ordered Hf$_{0.5}$Zr$_{0.5}$O$_{2}$ (space group No. 7), La-for-Zr substitution next to an O vacancy, polar orthorhombic phase, Hf and Zr in alternate (001) planes, charge 0, spin 1/2, on the O site with 1 Hf and 2 Zr at a mean 2.11 Å, about C1 symmetry, nucleus: Zr with 6 O at 2.02 to 2.24 Å, 3.58 Å from the atom with the most spin by PBEsol on HSE06 geometries => e²qQ/h (⁹¹Zr) -30.6 MHz, spin density integrated over the atom's Voronoi cell 0.189 electrons
tetragonal ordered In$_{0.5}$Al$_{0.5}$P (space group No. 115), Ce-for-In substitution by HSE => r$_{min}$(Ce–P), charge state q = 0 2.75 Å, distance of the Ce atom from the lattice site, charge 0 0.07 Å
cyclo[CH(SiI$_{3}$)CHCHCHCH]/HfSi(210) (Si termination, b < c < a) by r2SCAN+rVV10//rev-vdW-DF2 (remark: the same calculation in rev-vdW-DF2 missed its lab check) => adsorption energy, with more negative values meaning stronger binding -2.63 eV, ΔE$_{f}$ [HI(g)/SiH$_{4}$(g)/CH$_{4}$(g)/H$_{2}$(g) reference] 1.86 eV
CO on clean, adsorbate-free zinc-blende ZnS(110), molecularly adsorbed at 0.82 per nm² by HSE06-D3//r2SCAN+rVV10 (remark: the same calculation in r2SCAN+rVV10 missed its lab check) => E$_{ad}$ (negative values indicate attraction to the surface) -0.45 eV
amorphous SiO$_{2}$ surface carrying 4.1 × 10¹⁴ OH/cm², band of the O-H stretch of hydrogen-bonded OH bonded to Si (the higher in wavenumber of 2 such; one mode per cell) at the reacting site after the step (O)2Hf(NEtMe)2* + H2O → (O)2Hf(NEtMe)(OH)* + HNEtMe (earlier: Hf(NEtMe)4 binds at O-H and loses NEtMe as HNEtMe, then the grafted group loses NEtMe as HNEtMe to another O-H), computational cell 1.5 nm² in area by rev-vdW-DF2 (remark: such values missed their lab check in r2SCAN+rVV10; one small patch, and a learned potential made the glass; the product may have lower forms) => harmonic wavenumber 3343 1/cm
monoclinic ZrO$_{2}$ (space group No. 14), Ge-for-Zr substitution, electrically neutral, 1x10^20 defects/cc by r2SCAN + T-matrix and Boltzmann transport (remark: this method missed its lab check; the host's anharmonic force constants fit less well than usual) => average phonon-defect scattering rate at 1.5 THz due to the mass difference only 0.021 ns⁻¹, average phonon-defect scattering rate at 2 THz due to the mass difference only 0.069 ns⁻¹, average phonon-defect scattering rate at 3 THz due to the mass difference only 0.49 ns⁻¹, average phonon-defect scattering rate at 4 THz due to the mass difference only 1.8 ns⁻¹, average phonon-defect scattering rate at 6 THz due to the mass difference only 5.7 ns⁻¹, average phonon-defect scattering rate at 8 THz due to the mass difference only 6.2 ns⁻¹
InAs (F-43m) with F on 3.12% of the As sites (5.6×10²⁰ cm⁻³), periodic array of neutral dopants, at the undoped r2SCAN+rVV10 lattice, site symmetry mm2, no spin-orbit coupling by TASK on r2SCAN geometries (remark: not checked against measurements; other states lie between the host-like edges) => computed change in the gap between the host-like VBM and CBM on doping 0.328 eV
hexagonal MoC (space group No. 187), Hf impurity, chemical potentials bounded by the elemental phases or spontaneous vacancy formation, competing compounds not considered by RPBE on r2SCAN geometries (remark: the same calculation in r2SCAN missed its lab check) => equilibrium activation energy Q for diffusion via Mo vacancies in the Mo-rich limit, measured from its lowest-energy site 8.10 eV, activation energy for Mo-vacancy-mediated diffusion at equilibrium under C-rich conditions, referenced to the most stable site 7.73 eV
cyclo[CH(SiH$_{3}$)CHCHCHCH]* → cyclo[CH(SiH$_{2}$)CHCHCHCH]* + H* on the Si-terminated ZrSi$_{2}$(021) surface (axes c < a < b) by rev-vdW-DF2 (remark: not checked against measurements) => ΔE$_{rxn}$ (species adsorbed separately) -0.78 eV
missing O atom near the interface of a GeO$_{2}$ film on Ge(001), 5.1 Å into the amorphous GeO2 from interface 2, total charge 0, reaction: Ge-Ge + a free H atom → Ge• + H-Ge, or a bridge of H by RPBE (remark: one path at one site in one model; the start was held apart, and is no minimum; may include a change elsewhere in the stack; not checked against measurements) => energy change of the reaction (products minus reactants) -2.20 eV
V_O–2F complex near the interface of m-HfO$_{2}$(001) on a-SiO$_{2}$, defect depth 0.7 Å from interface 1, host m-HfO$_{2}$ by HSE (remark: one site in one model; includes a wider rearrangement of the stack; not checked against measurements) => −ΔE for the capture of 2 free F atoms, with q = +2 before and after capture 6.01 eV, binding energy (positive if bound) relative to 2 free F atoms (Fermi level at the VBM of monoclinic HfO2) 6.01 eV
Ge(100) 2×1 with both atoms of every dimer bearing one H, after 1.6 HCl per nm² have adsorbed, removal of one surface atom as GeCl2(g), periodic surface cell, 1.28 nm² in area by rev-vdW-DF2//r2SCAN+rVV10 (remark: not checked against measurements; a rebuilt layer, which a real surface needn't reach; an upper bound) => E$_{removal}$ (easiest site found, any ligands from the surface) 2.78 eV